DFT results

Compound	Case	Functional	Remark	Transition-state energy referenced to the vapor-phase reactant [eV]
reaction Mo(C6H6)2* → Mo(cyclo[CCHCHCHCHCH])(C6H6)* + H* on Mo(110) precovered with 1.1 C6H6 per nm²	A = 1.75 nm²	r2SCAN+rVV10//rev-vdW-DF2	the same calculation in rev-vdW-DF2 missed its lab check on clean surfaces' barriers; any barrier to entering the layer is left out	-1.21
reaction Ru(EtCp)2* → Ru(cyclo[C(CHCH3)CHCHCHCH])(EtCp)* + H* on Ru(0001) precovered with 5.0 H per nm²	A = 1.59 nm²	RPBE//rev-vdW-DF2	the search may have missed a lower arrangement of the layer; any barrier to entering the layer is left out	1.41